Zr2Ni2Sn (Cmmm) by r2SCAN => θD from the mean sound velocity 355.3 K
ScZrZn2 (P4/mmm) by HSE06 => θD from the mean sound velocity 362.3 K
BaAuO2 (C2/m) by PBEsol => θD from the mean sound velocity 223.4 K
IrCu (P4/nmm) by r2SCAN => θD from the mean sound velocity 368.8 K
Nb2Pt3 (Immm) by HSE06 => θD from the mean sound velocity 354.6 K
ScInO3 (Pnma) by SevenNet-0+D3(BJ) (machine-learned potential) => θD from the mean sound velocity 472.8 K
MgZr3Pt2CuAl2 (Amm2) by PBEsol => θD from the mean sound velocity 352.4 K
TiAu4Al (Cmmm) by HSEsol => θD from the mean sound velocity 250.1 K
CaScZn4 (Pmmm) by PBEsol => θD from the mean sound velocity 345.4 K
Sr3In2SnGe (Imm2) by PBEsol => θD from the mean sound velocity 228.6 K
NaInTiF6 (P312) by HSE06 => θD from the mean sound velocity 196.2 K
ordered In0.5Ga0.5P0.75Sb0.25 (Cmm2) by PBEsol => θD from the mean sound velocity 298.8 K
Ga2InAsSb2 (Imm2) by PET-MAD-S 1.6 (machine-learned potential) => θD from the mean sound velocity 245.3 K
K2Li2ThO4 (C2/m) by PBEsol => θD from the mean sound velocity 300.7 K
Al4Se3O2 (C2/m) by PBEsol => θD from the mean sound velocity 375.1 K
Zr2WIn (P4/mmm) by PBEsol => θD from the mean sound velocity 283.5 K
RbBaSbCl6 (P312) by PBEsol => θD from the mean sound velocity 121.8 K
Mg2SnS3 (P-3m1) by PBEsol => θD from the mean sound velocity 402.3 K
WAlC2 (P3m1) by PBEsol => θD from the mean sound velocity 394.1 K
CaRuAl2 (P4/mmm) by HSE06 => θD from the mean sound velocity 495.2 K
RbInS2 (I4/mcm) by PBEsol => θD from the mean sound velocity 207.3 K
Ta10PdPt (C2/m) by EAM (force field) => θD from the mean sound velocity 247.6 K
ordered In0.5Al0.5BN2 (I-42m) by PBEsol => θD from the mean sound velocity 839.3 K
LaZn3 (Pmmn) by PBEsol => θD from the mean sound velocity 241.9 K
PInO3 (Cmc2_1) by PBEsol => θD from the mean sound velocity 418.5 K
RhSn2 (Fm-3m) by PBEsol => θD from the mean sound velocity 237.4 K
PtPdPb (C2/m) by HSE06 => θD from the mean sound velocity 176.1 K
Ni2Ag5 (C2/m) by PBEsol => θD from the mean sound velocity 263.8 K
MgZn2S2Se (I-4m2) by PBEsol => θD from the mean sound velocity 310.6 K
Ac4N2Te3 (C2/m) by PBEsol => θD from the mean sound velocity 179.5 K, reciprocal of the direction-averaged inverse hole effective mass 1.173 m₀
gamma TiAl by PBEsol => θD from the mean sound velocity 559.9 K
W5Ag (Cmmm) by HISS => θD from the mean sound velocity 310.9 K